First-principles data

Within rVV10, TaWO4 [P-6m2] ((0001) in-plane biaxial strain of +1.5%) is found to have a strain normal to the (0001) plane of -0.823 %. Within PBE, In2BAs3 [P3m1] ((0001) in-plane biaxial strain of +3%) is found to have a strain normal to the (0001) plane of -1.451 %. Within PBEsol, Ag2Mg2CO [R3m] ((0001) in-plane biaxial strain of +1.6%) is found to have a strain normal to the (0001) plane of -1.411 %. WMoCSi [P3m1] ((0001) in-plane biaxial strain of -2%) was studied in PBEsol, where its strain normal to the (0001) plane equals 1.486 %. Within PBEsol, Si3As4 [P31c] (-3.6% biaxial strain in the (0001) plane) is found to have a strain normal to the (0001) plane of 2.056 %. HgZnSSe [R3m] ((0001) in-plane biaxial strain of +1%) was studied in PBE, where its strain normal to the (0001) plane equals -0.709 %. MoSeTe [P63mc] ((0001) in-plane biaxial strain of -0.5%) was studied in PBE+D3(BJ), where its strain normal to the (0001) plane equals 0.214 %. Within PBE+D3(BJ), Ga2TeSe [R3m] (-2.25% biaxial strain in the (0001) plane) is found to have a strain normal to the (0001) plane of 1.579 %.